Calculated properties

compound & symmetry & system & theory & remark & result \\
\hline
NiCu$_{3}$ & C2/m & neutral missing copper atom (v$_{Cu}$) (site 2 of 3), 32 atoms per supercell & DFT (PBEsol) & doubtful: the average over energy may be far from the value at the Fermi level itself, and can even change the other way & density of states N(E) averaged over approximately E$_{F}$ ± 0.4 eV 0.607 states/eV per atom \\
Ba$_{2}$Pt$_{5}$Ga$_{4}$ & Fmmm & zinc at the gallium position (Zn$_{Ga}$), site fraction 1/12 & hybrid DFT (HSE06) & - & density of states N(E) averaged over approximately E$_{F}$ ± 0.4 eV 0.301 states/eV per atom \\
InCoSb & F$\bar{4}$3m & nickel at the cobalt position (Ni$_{Co}$), site fraction 1/8 & hybrid DFT (HSE06) & - & density of states N(E) averaged over approximately E$_{F}$ ± 0.4 eV 0.417 states/eV per atom \\
Zr$_{2}$IrPtSi$_{2}$ & Pmn2$_{1}$ & neutral platinum antisite on the silicon site (Pt$_{Si}$) (next to 3 Ir, 1 Pt and 5 Zr), 24 atoms per supercell & rev-vdW-DF2 & - & density of states N(E) averaged over approximately E$_{F}$ ± 0.4 eV 0.528 states/eV per atom \\
LaRh$_{6}$Si$_{3}$Sb & P$\bar{6}$m2 & - & OFR2 & - & density of states N(E) averaged over approximately E$_{F}$ ± 0.4 eV 0.419 states/eV per atom \\
TiTa$_{2}$NbMo$_{4}$ & R$\bar{3}$m & neutral titanium antisite on the tantalum site (Ti$_{Ta}$), 32 atoms per supercell & DFT (r2SCAN) & - & density of states N(E) averaged over approximately E$_{F}$ ± 0.4 eV 1.020 states/eV per atom \\
Au4InSn2 & Pbam & - & DFT (r2SCAN) & - & density of states N(E) averaged over approximately E$_{F}$ ± 0.4 eV 0.331 states/eV per atom \\
ScZrBi & I4/mmm & tantalum at the zirconium position (Ta$_{Zr}$), site fraction 1/10 & optB88-vdW & - & density of states N(E) averaged over approximately E$_{F}$ ± 0.4 eV 0.956 states/eV per atom \\
Pd$_{14}$AuBi & P4/mmm & neutral bismuth antisite on the palladium site (Bi$_{Pd}$) (site 5 of 5), 32 atoms per supercell & hybrid DFT (HSE06) & - & density of states N(E) averaged over approximately E$_{F}$ ± 0.4 eV 0.764 states/eV per atom \\
ScPt$_{3}$Ga$_{3}$ & R$\bar{3}$ & - & HISS & - & density of states N(E) averaged over approximately E$_{F}$ ± 0.4 eV 0.213 states/eV per atom \\
Ag$_{9}$Cu$_{9}$Al$_{16}$In$_{2}$ & Cm & middle impurity pair & r2SCAN+rVV10 & - & density of states N(E) averaged over approximately E$_{F}$ ± 0.4 eV 0.283 states/eV per atom \\
B1 chromium nitride & - & aluminum at the chromium position (Al$_{Cr}$), doped with 6.25% aluminum & hybrid DFT (HSE06) & not the ground state & density of states N(E) averaged over approximately E$_{F}$ ± 0.4 eV 0.029 states/eV per atom; spin polarization P close to the Fermi level 83.85 %; total spin moment per cell 45 μ_B; maximum spin magnetic moment on a single atom 2.683 μ_B \\
MnCo$_{6}$P$_{4}$ & P$\bar{6}$m2 & nickel at the cobalt position (Ni$_{Co}$) (11-fold site), doped with 16.7% nickel & DFT-LDA & - & density of states N(E) averaged over approximately E$_{F}$ ± 0.4 eV 0.600 states/eV per atom; spin polarization P close to the Fermi level -32.25 %; total spin moment per cell 3.649 μ_B; maximum spin magnetic moment on a single atom 3.203 μ_B \\
TiRuSi & Pnma & Sb substituting for Si, 25% Sb & MS-PBEl & - & density of states N(E) averaged over approximately E$_{F}$ ± 0.4 eV 0.531 states/eV per atom \\
Sr$_{3}$Sn$_{5}$ & Cmcm & indium at the tin position (In$_{Sn}$) (11-fold site), site fraction 1/20 & DFT (r2SCAN) & - & density of states N(E) averaged over approximately E$_{F}$ ± 0.4 eV 0.391 states/eV per atom \\
Ca$_{2}$Pt$_{7}$CuP$_{3}$ & I$\bar{4}$m2 & - & hybrid DFT (HSE06) & - & density of states N(E) averaged over approximately E$_{F}$ ± 0.4 eV 0.303 states/eV per atom \\
Pt6CuIn & P4/mmm & neutral Pt-on-In antisite, 32-atom cell & DFT (PBEsol) & doubtful: the average over energy may be far from the value at the Fermi level itself, and can even change the other way & density of states N(E) averaged over approximately E$_{F}$ ± 0.4 eV 0.879 states/eV per atom \\
MgSc$_{3}$Au$_{2}$ & P4/mmm & neutral magnesium antisite on the scandium site (Mg$_{Sc}$) (14-fold site), 54 atoms per supercell & HSE12s & - & density of states N(E) averaged over approximately E$_{F}$ ± 0.4 eV 0.575 states/eV per atom \\
La2Cu3Ga4Ge & P-4m2 & - & hybrid DFT (HSE06) & - & density of states N(E) averaged over approximately E$_{F}$ ± 0.4 eV 0.316 states/eV per atom \\
TaNbW$_{2}$Co$_{8}$ & P3m1 & - & hybrid DFT (HSE06) & - & density of states N(E) averaged over approximately E$_{F}$ ± 0.4 eV 0.779 states/eV per atom \\
Pt$_{8}$In$_{2}$P & Cmmm & - & HSE12s & - & density of states N(E) averaged over approximately E$_{F}$ ± 0.4 eV 0.372 states/eV per atom \\
A15 V$_{3}$Sn & - & molybdenum at the vanadium position (Mo$_{V}$), doped with 4.17% molybdenum & DFT (r2SCAN) & - & density of states N(E) averaged over approximately E$_{F}$ ± 0.4 eV 1.208 states/eV per atom \\
Ti$_{12}$AgZn$_{3}$ & P4/mmm & tin at the zinc position (Sn$_{Zn}$) (site 2 of 2), site fraction 1/6 & DFT (PBEsol) & - & density of states N(E) averaged over approximately E$_{F}$ ± 0.4 eV 1.264 states/eV per atom \\
Y$_{3}$Cu$_{8}$Ga & Cm & tantalum at the yttrium position (Ta$_{Y}$) (next to 12 Cu, 1 Ga and 3 Y), site fraction 1/9 & DFT (PBEsol) & - & density of states N(E) averaged over approximately E$_{F}$ ± 0.4 eV 0.578 states/eV per atom \\